Calculated properties

With DFT-HSE06, we obtain for Si→As substitution at the ScSi(010)/Si(001) junction interface (1.69×10¹⁴ per cm²) (remark: a lone dopant may differ; an idealized interface; the same calculation in r2SCAN failed its lab check) an energy on the substitutional site in the interior of Si relative to the main interface site of 1.64 eV, a substitutional impurity energy in the third atomic plane of silicon, referenced to the principal interface site of 1.65 eV, an energy on the substitutional site in the first atomic layer of Si relative to the main interface site of 0.00 eV and a dopant energy on the Si sublattice deep inside ScSi, relative to the primary interface site of 0.47 eV.
With DFT-HSE06, we obtain for arsenic substituted for germanium or silicon at the interface of Si₀.₇₅Ge₀.₂₅ grown on Si(001) (1.69×10¹⁴ per cm²) (remark: the alloy is an ordered stand-in) an energy on the substitutional site in the interior of Si relative to the main interface site of 0.01 eV, a substitutional impurity energy in the third atomic plane of silicon, referenced to the principal interface site of 0.00 eV, a ΔE (substituting for Si in Si atomic layer 2, relative to the main interface site) of 0.00 eV and a dopant energy on the Ge sublattice deep inside Si₀.₇₅Ge₀.₂₅, relative to the primary interface site of -0.02 eV.
With DFT-r2SCAN, we obtain for F as an interstitial at the interface of C54-TiSi2(311) on Si(111) (1.3×10¹⁴ per cm²) (remark: another sort of site lies lower; the contact is strongly strained; an idealized interface; this method failed its lab check) an energy of an interstitial in bulk Si relative to the main interface site of 1.37 eV, a ΔE (substituting for Si in Si atomic layer 2, relative to the main interface site) of -0.13 eV, an energy of the interstitial configuration at the interface, measured from the primary interface site of 0.00 eV, a relative substitution energy, Si site, C54-TiSi₂ bulk, vs. main interface site of 1.93 eV and an interstitial impurity energy in bulk C54-TiSi₂ relative to the main interface site of 2.09 eV.
Calculations on Si→Ga substitution at the Er₃Si₅(0001)/Si(111) junction interface (1.3×10¹⁴ per cm²) with DFT-r2SCAN (remark: a nearly equal site gives another shift; an idealized interface; this method failed its lab check) yield an E_rel (Si site, Er₃Si₅ atomic layer 2, main interface site = 0) of 0.07 eV and a dopant energy on the Si sublattice deep inside Er₃Si₅, relative to the primary interface site of -0.08 eV.